DFT results

crystal; symmetry; functional; result
Ca3NbO6; Cmc21; DFT-r2SCAN; "largest d_33 over all crystal orientations 2.6 pC/N; maximum longitudinal piezoelectric stress coefficient 0.17 C/m²; maximum e31,f 0.26 C/m²; piezoelectric d coefficient for hydrostatic loading 0.9 pC/N; minimum principal piezoelectric strain coefficient for a field along the polar axis -0.8 pC/N; maximum shear piezoelectric coefficient 6.1 pC/N"
Al3CrO6; R3; r2SCAN+U; "largest d_33 over all crystal orientations 1.5 pC/N; maximum longitudinal piezoelectric stress coefficient 0.51 C/m²; maximum e31,f 0.31 C/m²; piezoelectric d coefficient for hydrostatic loading 1.3 pC/N; minimum principal piezoelectric strain coefficient for a field along the polar axis 0.3 pC/N; maximum shear piezoelectric coefficient 2.6 pC/N"
Ca3VO6; Cmc21; DFT-r2SCAN; "largest d_33 over all crystal orientations 3.0 pC/N; maximum longitudinal piezoelectric stress coefficient 0.35 C/m²; maximum e31,f 0.35 C/m²; piezoelectric d coefficient for hydrostatic loading 3.9 pC/N; minimum principal piezoelectric strain coefficient for a field along the polar axis -0.2 pC/N; maximum shear piezoelectric coefficient 4.0 pC/N"
Gd3GaO6; Cmc21; DFT-r2SCAN; "largest d_33 over all crystal orientations 2.5 pC/N; maximum longitudinal piezoelectric stress coefficient 0.25 C/m²; maximum e31,f 0.35 C/m²; piezoelectric d coefficient for hydrostatic loading 0.4 pC/N; minimum principal piezoelectric strain coefficient for a field along the polar axis -1.18 pC/N; maximum shear piezoelectric coefficient 6.0 pC/N"
NiCoV4O12; C2; r2SCAN+U; "largest d_33 over all crystal orientations 0.9 pC/N; maximum longitudinal piezoelectric stress coefficient 0.08 C/m²; maximum e31,f 0.10 C/m²; piezoelectric d coefficient for hydrostatic loading 0.5 pC/N; maximum shear piezoelectric coefficient 1.7 pC/N"
BaFe2O4; Cmc21; r2SCAN+U; "largest d_33 over all crystal orientations 8.6 pC/N; maximum longitudinal piezoelectric stress coefficient 0.67 C/m²; maximum e31,f 0.47 C/m²; piezoelectric d coefficient for hydrostatic loading 3.6 pC/N; minimum principal piezoelectric strain coefficient for a field along the polar axis -4.7 pC/N; maximum shear piezoelectric coefficient 10.2 pC/N"
Zn3Mn9O16; P-4m2; r2SCAN+rVV10; "largest d_33 over all crystal orientations 0.453 pC/N; maximum longitudinal piezoelectric stress coefficient 0.06 C/m²; maximum e31,f 0.07 C/m²; piezoelectric d coefficient for hydrostatic loading 0.0 pC/N; maximum shear piezoelectric coefficient 1.0 pC/N"
NiMnP2O7; C2; r2SCAN+U; "largest d_33 over all crystal orientations 11.0 pC/N; maximum longitudinal piezoelectric stress coefficient 0.58 C/m²; maximum e31,f 1.77 C/m²; piezoelectric d coefficient for hydrostatic loading 1.2 pC/N; minimum principal piezoelectric strain coefficient for a field along the polar axis -0.16 pC/N; maximum shear piezoelectric coefficient 29.4 pC/N"
La3FeO6; Cmc21; DFT-r2SCAN; "largest d_33 over all crystal orientations 1.5 pC/N; maximum longitudinal piezoelectric stress coefficient 0.12 C/m²; maximum e31,f 0.33 C/m²; piezoelectric d coefficient for hydrostatic loading 1.73 pC/N; minimum principal piezoelectric strain coefficient for a field along the polar axis -0.8 pC/N; maximum shear piezoelectric coefficient 3.8 pC/N"
La3SmCr4O12; Pm; r2SCAN+U; "largest d_33 over all crystal orientations 1.0 pC/N; maximum longitudinal piezoelectric stress coefficient 0.20 C/m²; maximum e31,f 0.16 C/m²; piezoelectric d coefficient for hydrostatic loading 0.1 pC/N; maximum shear piezoelectric coefficient 1.2 pC/N"
Gd3AlO6; Cmc21; DFT-r2SCAN; "largest d_33 over all crystal orientations 2.3 pC/N; maximum longitudinal piezoelectric stress coefficient 0.22 C/m²; maximum e31,f 0.43 C/m²; piezoelectric d coefficient for hydrostatic loading 1.1 pC/N; minimum principal piezoelectric strain coefficient for a field along the polar axis -1.32 pC/N; maximum shear piezoelectric coefficient 5.7 pC/N"
RbNa2CrO4; I-42m; r2SCAN+U; "largest d_33 over all crystal orientations 9.3 pC/N; maximum longitudinal piezoelectric stress coefficient 0.35 C/m²; maximum e31,f 0.64 C/m²; piezoelectric d coefficient for hydrostatic loading 0.0 pC/N; maximum shear piezoelectric coefficient 30.8 pC/N"
Na6Ni3MnSb2O12; P2; r2SCAN+U; "largest d_33 over all crystal orientations 0.6 pC/N; maximum longitudinal piezoelectric stress coefficient 0.10 C/m²; maximum e31,f 0.11 C/m²; piezoelectric d coefficient for hydrostatic loading 0.1 pC/N; minimum principal piezoelectric strain coefficient for a field along the polar axis -0.48 pC/N; maximum shear piezoelectric coefficient 1.0 pC/N"
Na2MnGeO4; Pc; DFT-r2SCAN; "largest d_33 over all crystal orientations 18.0 pC/N; maximum longitudinal piezoelectric stress coefficient 0.90 C/m²; maximum e31,f 1.00 C/m²; piezoelectric d coefficient for hydrostatic loading 2.7 pC/N; maximum shear piezoelectric coefficient 25.1 pC/N"
BaMnTeO6; P312; DFT-r2SCAN; "largest d_33 over all crystal orientations 3.6 pC/N; maximum longitudinal piezoelectric stress coefficient 0.33 C/m²; maximum e31,f 0.51 C/m²; piezoelectric d coefficient for hydrostatic loading 0.0 pC/N; maximum shear piezoelectric coefficient 8.2 pC/N"
KBaGdMo3O12; C2; r2SCAN+U; "largest d_33 over all crystal orientations 1.0 pC/N; maximum longitudinal piezoelectric stress coefficient 0.05 C/m²; maximum e31,f 0.09 C/m²; piezoelectric d coefficient for hydrostatic loading 0.3 pC/N; minimum principal piezoelectric strain coefficient for a field along the polar axis -1.3 pC/N; maximum shear piezoelectric coefficient 2.6 pC/N"
Ba9Ca3La4Fe8O30; P1; r2SCAN+U; "largest d_33 over all crystal orientations 3.4 pC/N; maximum longitudinal piezoelectric stress coefficient 0.39 C/m²; maximum e31,f 0.49 C/m²; piezoelectric d coefficient for hydrostatic loading 2.1 pC/N; maximum shear piezoelectric coefficient 7.07 pC/N"
K2TlGdI6; C2; r2SCAN+rVV10; "largest d_33 over all crystal orientations 5.6 pC/N; maximum longitudinal piezoelectric stress coefficient 0.09 C/m²; maximum e31,f 0.06 C/m²; piezoelectric d coefficient for hydrostatic loading 0.9 pC/N; minimum principal piezoelectric strain coefficient for a field along the polar axis -3.0 pC/N"
CrTiSbO6; P42nm; r2SCAN+U; "largest d_33 over all crystal orientations 1.9 pC/N; maximum longitudinal piezoelectric stress coefficient 0.54 C/m²; maximum e31,f 0.60 C/m²; piezoelectric d coefficient for hydrostatic loading 1.6 pC/N; minimum principal piezoelectric strain coefficient for a field along the polar axis -1.3 pC/N; maximum shear piezoelectric coefficient 4.1 pC/N"
Y3CoO6; Cmc21; DFT-r2SCAN; "largest d_33 over all crystal orientations 2.8 pC/N; maximum longitudinal piezoelectric stress coefficient 0.27 C/m²; maximum e31,f 0.46 C/m²; piezoelectric d coefficient for hydrostatic loading 1.9 pC/N; minimum principal piezoelectric strain coefficient for a field along the polar axis -0.6 pC/N; maximum shear piezoelectric coefficient 7.5 pC/N"
Li8CoO6; P63cm; r2SCAN+U; "largest d_33 over all crystal orientations 0.597 pC/N; maximum longitudinal piezoelectric stress coefficient 0.11 C/m²; maximum e31,f 0.12 C/m²; piezoelectric d coefficient for hydrostatic loading 1.5 pC/N; minimum principal piezoelectric strain coefficient for a field along the polar axis 0.1 pC/N; maximum shear piezoelectric coefficient 0.8 pC/N"
Li2MnSnSe4; I-4; DFT-r2SCAN; "largest d_33 over all crystal orientations 3.4 pC/N; maximum longitudinal piezoelectric stress coefficient 0.13 C/m²; maximum e31,f 0.13 C/m²; piezoelectric d coefficient for hydrostatic loading 0.0 pC/N; maximum shear piezoelectric coefficient 7.27 pC/N"
Li2Al2CrSbO8; Cm; r2SCAN+U; "largest d_33 over all crystal orientations 1.3 pC/N; maximum longitudinal piezoelectric stress coefficient 0.24 C/m²; maximum e31,f 0.32 C/m²; piezoelectric d coefficient for hydrostatic loading 0.3 pC/N; maximum shear piezoelectric coefficient 2.9 pC/N"
Gd3Y5O12; P1; DFT-r2SCAN; "largest d_33 over all crystal orientations 0.1 pC/N; maximum longitudinal piezoelectric stress coefficient 0.03 C/m²; maximum e31,f 0.01 C/m²; piezoelectric d coefficient for hydrostatic loading 0.2 pC/N; maximum shear piezoelectric coefficient 0.2 pC/N"